Simulation summary

## Si0.54B0.31P0.15O1.92 glass
r²SCAN+rVV10 results
remark: a learned potential made the glass
harmonic specific heat at 500 K: 1.02 J/g·K
harmonic specific heat at 600 K: 1.10 J/g·K

## Nb0.54Ta0.37Hf0.09O2.455 glass
r²SCAN+rVV10 results
remark: a learned potential made the glass
harmonic specific heat at 500 K: 0.440 J/g·K
harmonic specific heat at 600 K: 0.456 J/g·K

## La0.5Ta0.19Hf0.17Bi0.14O1.775 glass
r²SCAN+rVV10 results
remark: a learned potential made the glass
harmonic specific heat at 500 K: 0.331 J/g·K
harmonic specific heat at 600 K: 0.340 J/g·K

## ZrMgSrOxNy glass (Zr:Mg:Sr = 80:12:8, O:N = 94:6)
r²SCAN+rVV10 results
remark: a learned potential made the glass
harmonic specific heat at 100 K: 0.182 J/g·K
harmonic specific heat at 150 K: 0.288 J/g·K
harmonic specific heat at 200 K: 0.370 J/g·K
harmonic specific heat at 250 K: 0.429 J/g·K
harmonic specific heat at room temperature: 0.472 J/g·K
harmonic specific heat at 400 K: 0.525 J/g·K

## Si3N4–AlN glass (38.7 mol% Si3N4, 61.3 mol% AlN)
r²SCAN+rVV10 results
remark: a learned potential made the glass
harmonic specific heat at 100 K: 0.167 J/g·K
harmonic specific heat at 150 K: 0.323 J/g·K
harmonic specific heat at 200 K: 0.471 J/g·K
harmonic specific heat at 250 K: 0.600 J/g·K
harmonic specific heat at room temperature: 0.708 J/g·K
harmonic specific heat at 400 K: 0.866 J/g·K

## amorphous B60Si40 oxynitride with 15% N
r²SCAN+rVV10 results
remark: a learned potential made the glass
harmonic specific heat at 100 K: 0.289 J/g·K
harmonic specific heat at 150 K: 0.442 J/g·K
harmonic specific heat at 200 K: 0.579 J/g·K
harmonic specific heat at 250 K: 0.701 J/g·K
harmonic specific heat at room temperature: 0.807 J/g·K
harmonic specific heat at 400 K: 0.979 J/g·K

## Ge0.13Si0.2Sb0.25Se0.42 glass
r²SCAN+rVV10 results
remark: a learned potential made the glass
harmonic specific heat at 500 K: 0.307 J/g·K
harmonic specific heat at 600 K: 0.310 J/g·K

## Ge0.28Sb0.27Te0.39Se0.06 glass
r²SCAN+rVV10 results
remark: a learned potential made the glass
harmonic specific heat at 500 K: 0.229 J/g·K
harmonic specific heat at 600 K: 0.230 J/g·K

## In0.62Ge0.18Sn0.13Zn0.07O1.62 glass
r²SCAN+rVV10 results
remark: a learned potential made the glass
harmonic specific heat at 500 K: 0.451 J/g·K
harmonic specific heat at 600 K: 0.465 J/g·K

## Ge0.08As0.28Te0.4Se0.24 glass
r²SCAN+rVV10 results
remark: a learned potential made the glass
harmonic specific heat at 500 K: 0.254 J/g·K
harmonic specific heat at 600 K: 0.255 J/g·K

## Sb0.33Te0.31Se0.36 glass
r²SCAN+rVV10 results
remark: a learned potential made the glass
harmonic specific heat at 500 K: 0.228 J/g·K
harmonic specific heat at 600 K: 0.229 J/g·K

## Ge–Sb–Te glass (22.2 at.% Ge, 22.2 at.% Sb and 55.6 at.% Te)
r²SCAN+rVV10 results
remark: a learned potential made the glass
harmonic specific heat at 500 K: 0.217 J/g·K
harmonic specific heat at 600 K: 0.217 J/g·K